DFT results

| crystal | symmetry | system | method | remark | result |
|---|---|---|---|---|---|
| orthorhombic YSc2Ti3Pt3 | No. 38 | - | mBEEF | - | mean density of states in a window of roughly ±0.4 eV centred on EF 0.897 states/eV per atom |
| tetragonal AuCu2SiS4 | No. 121 | (100) surface plane, 10.7 Å film | HSE | - | theoretical electronic band gap 0.00 eV |
| M-carbon (C) | No. 12 | neutral Li at an interstitial site, 32-atom cell | r²SCAN | - | net spin magnetisation per cell 1 Bohr magnetons; highest spin magnetic moment among all atomic sites 0.261 Bohr magnetons |
| monoclinic KVS2O8 | No. 12 | neutral vanadium interstitial, 36-atom cell | mBEEF | - | theoretical largest energy gap near the Fermi level 1.162 eV; theoretical E_gap (HOMO-LUMO) 0.000 eV |
| orthorhombic Sc3PtC | No. 74 | - | HISS | - | mean density of states in a window of roughly ±0.4 eV centred on EF 0.519 states/eV per atom |
| orthorhombic Pt5Cu2Ga | No. 55 | - | r2SCAN+rVV10+SOC | - | mean density of states in a window of roughly ±0.4 eV centred on EF 0.610 states/eV per atom |
| Pb3Zn2S2Te3 | Cm | - | GGA-PBEsol | - | theoretical smallest direct gap 0.676 eV |
| rhombohedral Ta2Ti3C5 | No. 166 | substitutional N on the C site (next to 6 Ti), 1 in 20 | BEEF-vdW | - | mean density of states in a window of roughly ±0.4 eV centred on EF 0.286 states/eV per atom |
| tetragonal Fe8Al | No. 139 | neutral Al-on-Fe antisite (next to 2 Al and 12 Fe), 27-atom cell | GGA-PBEsol | - | mean density of states in a window of roughly ±0.4 eV centred on EF 0.903 states/eV per atom; degree of spin polarisation around EF 15.92 %; highest spin magnetic moment among all atomic sites 2.180 Bohr magnetons |
| tetragonal Ti2Ni5Pd | No. 139 | - | RPA@r2SCAN | - | mixing energy relative to TiPd3 and TiNi3 in the Pm-3m structure 31.68 meV per atom |
| monoclinic RbHgF2Br | No. 11 | (110) surface plane, 7.8 Å film | HISS | doubtful: it includes the strain energy of another functional's geometry | specific surface energy 0.10 J/m² |
| orthorhombic TiPt5 | No. 65 | (100) surface plane, 7.7 Å film | HISS | doubtful: it includes the strain energy of another functional's geometry | specific surface energy 2.41 J/m² |